Calculated properties

With DFT-r2SCAN, we obtain for orthorhombic Ca₂Pt₂Si [Fdd2] a states at Fermi level with spin-orbit coupling of 0.32 per eV per atom and a cohesive energy with spin-orbit coupling of 4.89 eV/atom.
Calculations on tetragonal ordered Pt₃In₀.₇₅Ga₀.₂₅ [P4/mmm] with DFT-r2SCAN yield an electrons per atom (filled shells, Ga 4s) of 1.3, a band centre from the Fermi level (filled shells, Ga 4s) of -6.75 eV, an electrons per atom (filled shells, Ga 4p) of 2.1 and a band centre from the Fermi level (filled shells, Ga 4p) of -4.94 eV.
With DFT-r2SCAN, we obtain for monoclinic Sm(SO₄)(OH) [P2₁/c] a bulk modulus of 94 GPa.
With DFT-r2SCAN, we obtain for monoclinic Ca₂Cu₂ThS₅ [C2/m] a distance to the next valence band of 0.00 eV.
Calculations on CO2 [R-3c] with r2SCAN+rVV10 shifted to the HSE06 gap yield a refractive index at long wavelengths of 1.51, an electronic permittivity of 2.29, a refractive index at 589 nm of 1.52, a birefringence at long wavelengths of 0.023, a birefringence at 589 nm of 0.024 and a Abbe number of 68. When CO2 (cubic) is measured, the refractive index is 1.4 (at 589 nm, solid CO2).
With DFT-r2SCAN, we obtain for iridium-193 Mössbauer spectra of tetragonal Ca₂IrN₂ [I4/mmm] an isomer shift against Ir metal (Ir) of 2.77 mm/s.
Calculations on orthorhombic SrIrIn₄ [Pmma] with DFT-r2SCAN yield a states at the Fermi level per eV per atom of its element (Sr 4d) of 0.20, a states at the Fermi level per eV per atom of its element (Ir 5d) of 0.23, a states at the Fermi level per eV per atom of its element (In 5s) of 0.028 and a states at the Fermi level per eV per atom of its element (In 5p) of 0.20.
Calculations on τ-Ta₂Co₂₁B₆ with DFT-r2SCAN yield a magnetisation of 1.01 T and a spin polarisation at Fermi level of -40 %.
Calculations on RhAgIn2 [P4/mmm] with DFT-r2SCAN yield a states at the Fermi level of 0.52 per eV per atom.
With r2SCAN+U, we obtain for CrSnF4 [C2/c] an elastic constant (C46) of -8.5 GPa.
With r2SCAN+rVV10, we obtain for monoclinic KNa₂Ag₂Br₅ [C2/m] an electron effective mass of 0.32 m_e.
With r2SCAN+rVV10, we obtain for Ba3Po2Se [P-3m1] a nearest neighbours (Ba–Se) of 3.36 Å and a nearest neighbours (Ba–Po) of 3.54 Å.